DFT results

AgBi3Te5 [C2/m] | r2SCAN+rVV10 | B_0: 37 GPa
Mg6In5 [Cmmm] | DFT (r2SCAN) | mean atoms-in-molecules (AIM) charge on Mg: 1.37 e | mean atoms-in-molecules (AIM) charge on In: -1.64 e
Tl2PbThSe4 [P2/m] | r2SCAN shifted to the HSE06 gap + spin-orbit coupling | calculated E_onset − E_g: 0.47 eV | direct absorption onset at α = 10 μm⁻¹: 2.33 eV | α_dir(589 nm): 6.3 per μm | ideal PCE at 0.5 μm absorber thickness (direct transitions only): 19.9 %
CoRuAlGe [F-43m] | DFT (r2SCAN) | real dielectric function ε_1(633 nm): 3.7 | imaginary part of the dielectric constant at a wavelength of 633 nm: 17
Ba2Mg4In3Ga [P-4m2] | DFT (r2SCAN) | unscreened Drude plasma frequency ħω_p: 4.50 eV | minimum Drude plasma frequency over polarization directions: 3.90 eV | lowest plasmon energy: 10.27 eV | negative of the ratio of the real to the imaginary part of the permittivity at 633 nm: 0.14 | percentage of solar radiation absorbed by an opaque slab: 39 % | daylight transmittance of a 10 nm film: 32 %
Nb3PSe3 [P63/m] | DFT (r2SCAN) | volume per atom: 21.1 Å³/atom
PbBi2O4 [C2/m] | r2SCAN+rVV10 shifted to the HSE06 gap | refractive index at 589 nm for light polarized at 36° to a: 2.44 | refractive index n for 589 nm light polarised at 37° to the c axis: 2.51 | refractive index n along [010] at λ = 589 nm: 2.61
Heusler YPd2Sb | DFT (r2SCAN) | DOS at the Fermi level: 0.29 per eV per atom
Sc2Rh5InSi2 [P4/mbm] | DFT (r2SCAN) | intensity reflection coefficient at 450 nm: 44 % | intensity reflection coefficient at 550 nm: 52 % | intensity reflection coefficient at 633 nm: 55 % | intensity reflection coefficient at 650 nm: 56 %
RaTa6O16 [Amm2] | r2SCAN shifted to the HSE06 gap | direct absorption onset at α = 1 μm⁻¹: 4.52 eV | calculated E_onset − E_g: 0.85 eV | direct absorption onset at α = 10 μm⁻¹: 4.75 eV | α_dir(589 nm): 0.00 per μm | ideal PCE at 0.5 μm absorber thickness (direct transitions only): 0.0 %
Ir2Zn5Ga [Immm] | DFT (r2SCAN) | Bader volume averaged over Ir sites: 20.9 Å3 | Bader volume averaged over Zn sites: 13.8 Å3 | Bader volume averaged over Ga sites: 13.8 Å3
Ca2Ag17 [R-3m] | DFT (r2SCAN) | interband ε_2 at 0.5 eV: 78 | interband ε_2 at 0.75 eV: 43 | interband ε_2 at 1 eV: 33 | interband ε_2 at 1.25 eV: 13 | interband ε_2 at 1.5 eV: 7.1 | interband ε_2 at 2 eV: 3.2
YRhIn4 [Cmcm] | DFT (r2SCAN) | volume per atom: 22.6 Å³/atom
C6H10Ag2I2N2S2 [P-1] | r2SCAN+rVV10 | hole mass m_h at 12° off the b-axis: 3.3 mₑ | hole eff. mass (22° from [10−1]): 3.9 mₑ | m_h at 18° to the (001) plane normal: 6.7 mₑ
KAgHgBr6 [P1] | r2SCAN+rVV10 | E_form: -0.69 eV/atom
HgInNpI6 [P312] | r2SCAN+U | E_form: -0.86 eV/atom
Pd5SnSe [P4/mmm] | DFT (r2SCAN) | calculated electronic band gap: 0.00 eV
Bi2MgO4 [C2/m] | DFT (r2SCAN) | shear modulus: 34.7 GPa | E: 87.1 GPa | Poisson's ratio: 0.25 | density ρ: 7.99 g/cm³ | bulk modulus −V(∂P/∂V): 56.4 GPa | universal anisotropic index: 1.5
YNiGa3Ge [I4mm] | DFT (r2SCAN) | bulk resistivity times mean free path along the axis where the product is largest: 34.0 ×10⁻¹⁶ Ω m²
CaLa2SbN [P4/mmm] | r2SCAN+rVV10 | nearest-neighbour Ca–N distance: 2.44 Å | nearest-neighbour La–N distance: 2.52 Å | nearest-neighbour La–Sb distance: 3.51 Å
CsZn2HP2O8 [Cmce] | r2SCAN shifted to the HSE06 gap | direct absorption onset at α = 1 μm⁻¹: 6.93 eV | calculated E_onset − E_g: 0.89 eV | direct absorption onset at α = 10 μm⁻¹: 7.42 eV | α_dir(589 nm): 0.00 per μm | ideal PCE at 0.5 μm absorber thickness (direct transitions only): 0.0 %
Ti2SiP3 [P-4m2] | DFT (r2SCAN) | calculated electronic band gap: 0.00 eV
CrRh4IrGa2 [P4/mmm] | DFT (r2SCAN) | number of 4s electrons per gallium atom in filled states: 1.2 | occupied Ga 4s band center relative to the Fermi level: -7.34 eV | number of 4p electrons per gallium atom in filled states: 2.2 | occupied Ga 4p band center relative to the Fermi level: -4.03 eV
Ru3Ge7 [Im-3m] | DFT (r2SCAN) | Ru 4d projected DOS at the Fermi level (states/eV per Ru atom): 0.46 | Ge 4s projected DOS at the Fermi level (states/eV per Ge atom): 0.054 | Ge 4p projected DOS at the Fermi level (states/eV per Ge atom): 0.32